Computed values

compound & space group & system & method & remark & orbital MR (B ⊥ I, Bλ = 100 T nm, three-axis average) [%] & orbital MR (B ⊥ I, Bλ = 1000 T nm, three-axis average) [%] & longitudinal orbital MR (three-axis average, field × mean free path = 100 T nm) [%] & longitudinal orbital MR (three-axis average, field × mean free path = 1000 T nm) [%] \\
\hline
tetragonal HfCo$_{2}$Si$_{2}$ & I4/mmm & DFT-r2SCAN optimised crystal structure & HSE06 + Boltzmann transport with a constant mean free path & not checked against measurements & 0.79 & 30 & 0.34 & 11 \\
cubic Y$_{4}$RuCd & F$\bar{4}$3m & DFT-r2SCAN optimised crystal structure & r2SCAN + spin-orbit coupling + Boltzmann transport with a constant mean free path & not checked against measurements & 7.3 & 170 & 3.4 & 31 \\
hexagonal BaAg$_{5}$ & P6/mmm & DFT-r2SCAN optimised crystal structure & r2SCAN + spin-orbit coupling + Boltzmann transport with a constant mean free path & not checked against measurements & 3.7 & 73 & 1.9 & 32 \\
CsGa7 & R-3m & r2SCAN structure & r2SCAN + spin-orbit coupling + Boltzmann transport with a constant mean free path & not checked against measurements & 2.5 & 82 & 1.1 & 20 \\
orthorhombic Pd$_{3}$Si & Pnma & relaxed using the r2SCAN functional, c the shortest axis and b the longest & LAK + Boltzmann transport with a constant mean free path & not checked against measurements & 3.2 & 87 & 2.0 & 30 \\
orthorhombic SrNiGe & Pnma & r²SCAN geometry, b < a < c setting & LAK + Boltzmann transport with a constant mean free path & not checked against measurements & 0.91 & 40 & 0.50 & 18 \\
cubic Au$_{2}$HfAl & Fm$\bar{3}$m & DFT-r2SCAN optimised crystal structure & r2SCAN + Boltzmann transport with a constant mean free path & not checked against measurements; the lattice has imaginary phonons at 295 K in one or more functionals & 0.48 & 7.4 & 0.31 & 5.9 \\
HfOs$_{2}$ Laves phase & - & DFT-r2SCAN optimised crystal structure & PBEsol + Boltzmann transport with a constant mean free path & not checked against measurements & 2.6 & 74 & 1.2 & 25 \\
hexagonal Ba$_{5}$Al$_{5}$Pb & P$\bar{6}$m2 & DFT-r2SCAN optimised crystal structure & r2SCAN + spin-orbit coupling + Boltzmann transport with a constant mean free path & not checked against measurements & 1.4 & 33 & 0.35 & 5.7 \\
BaPtSi & P213 & r2SCAN structure & r2SCAN + Boltzmann transport with a constant mean free path & not checked against measurements & 0.87 & 46 & 0.42 & 15 \\
C40 VSi$_{2}$ & - & DFT-r2SCAN optimised crystal structure & r2SCAN + Boltzmann transport with a constant mean free path & not checked against measurements & 0.81 & 32 & 0.46 & 19 \\
orthorhombic KHg$_{2}$ & Imma & r²SCAN geometry, a < b < c setting & LAK + Boltzmann transport with a constant mean free path & not checked against measurements & 1.8 & 38 & 1.6 & 24 \\
SrNi2As2 & I4/mmm & r2SCAN structure & r2SCAN + Boltzmann transport with a constant mean free path & not checked against measurements & 1.1 & 34 & 0.38 & 10 \\
cubic ScIr$_{3}$B & Pm$\bar{3}$m & DFT-r2SCAN optimised crystal structure & r2SCAN + spin-orbit coupling + Boltzmann transport with a constant mean free path & not checked against measurements & 0.40 & 21 & 0.33 & 18 \\
orthorhombic ordered Mg$_{0.5}$Cd$_{0.5}$ & Pmma & r²SCAN geometry, b < a < c setting & r2SCAN + spin-orbit coupling + Boltzmann transport with a constant mean free path & not checked against measurements & 3.5 & 81 & 1.6 & 32 \\
Ti3Rh5 & Pbam & r2SCAN structure, axes c < a < b & PBEsol + Boltzmann transport with a constant mean free path & not checked against measurements & 2.2 & 43 & 0.84 & 16 \\
famatinite Cu3SbS4 & I-42m & r2SCAN structure & r2SCAN + spin-orbit coupling + Boltzmann transport with a constant mean free path & not checked against measurements; it has a gap, or nearly one, in some functional, so may be no metal & 3.0 & 120 & 1.8 & 22 \\
hexagonal close-packed Zr & - & DFT-r2SCAN optimised crystal structure & r2SCAN + spin-orbit coupling + Boltzmann transport with a constant mean free path & not checked against measurements & 1.1 & 30 & 0.21 & 5.4 \\
L12 LiAu$_{3}$ & - & DFT-r2SCAN optimised crystal structure & LAK + Boltzmann transport with a constant mean free path & not checked against measurements & 2.8 & 56 & 0.80 & 17 \\
lacunar spinel GaTa$_{4}$Se$_{8}$ & - & DFT-r2SCAN optimised crystal structure & r2SCAN + spin-orbit coupling + Boltzmann transport with a constant mean free path & not checked against measurements & 0.91 & 32 & 0.32 & 5.6 \\
tetragonal Mg$_{2}$Ir$_{5}$SiB$_{2}$ & P4/mbm & DFT-r2SCAN optimised crystal structure & r2SCAN + spin-orbit coupling + Boltzmann transport with a constant mean free path & not checked against measurements & 4.3 & 120 & 2.1 & 33 \\
β-Ni3Sb & Fm-3m & r2SCAN structure & PBEsol + Boltzmann transport with a constant mean free path & not checked against measurements; the lattice has imaginary phonons at 295 K in one or more functionals & 0.49 & 13 & 0.39 & 9.0 \\
monoclinic AuAl & P2$_{1}$/m & r²SCAN geometry, b < a < c setting & r2SCAN + spin-orbit coupling + Boltzmann transport with a constant mean free path & not checked against measurements & 2.0 & 46 & 0.65 & 14 \\
cubic La$_{3}$Se$_{4}$ & I$\bar{4}$3d & DFT-r2SCAN optimised crystal structure & HSE06 + Boltzmann transport with a constant mean free path & not checked against measurements; without dispersion, so weakly bound layers or chains may lie too far apart & 0.72 & 17 & 0.41 & 8.0 \\
orthorhombic Pd$_{2}$Al & Pnma & r²SCAN geometry, b < a < c setting & HSE06 + Boltzmann transport with a constant mean free path & not checked against measurements & 1.7 & 41 & 1.1 & 23 \\
orthorhombic LaAuAl & Pnma & r2SCAN-optimized geometry with lattice parameters b < c < a & r2SCAN + Boltzmann transport with a constant mean free path & not checked against measurements & 3.1 & 66 & 1.4 & 29 \\
hexagonal SrCuP & P6$_{3}$/mmc & DFT-r2SCAN optimised crystal structure & r2SCAN + spin-orbit coupling + Boltzmann transport with a constant mean free path & not checked against measurements; its Fermi surface is small, so slight doping could change this greatly; it has a gap, or nearly one, in some functional, so may be no metal & 3.6 & 220 & 0.12 & 1.8 \\
B2 LuAu & Pm-3m & r2SCAN structure & r2SCAN + spin-orbit coupling + Boltzmann transport with a constant mean free path & not checked against measurements & 0.62 & 20 & 0.13 & 3.9 \\
Ta5Ni4P4 & I4/m & r2SCAN structure & LAK + Boltzmann transport with a constant mean free path & not checked against measurements & 2.1 & 54 & 0.95 & 18 \\
orthorhombic IrCuB & Fdd2 & relaxed using the r2SCAN functional, c the shortest axis and b the longest & PBEsol + Boltzmann transport with a constant mean free path & not checked against measurements & 2.6 & 69 & 1.2 & 21 \\
orthorhombic Ti$_{3}$Pt$_{5}$ & Ibam & r²SCAN meta-GGA geometry, axes labelled b, c, a from longest to shortest & r2SCAN + Boltzmann transport with a constant mean free path & not checked against measurements & 2.4 & 56 & 1.3 & 21 \\
Pd3Ga7 & Im-3m & r2SCAN structure & PBEsol + Boltzmann transport with a constant mean free path & not checked against measurements & 3.4 & 63 & 2.4 & 37 \\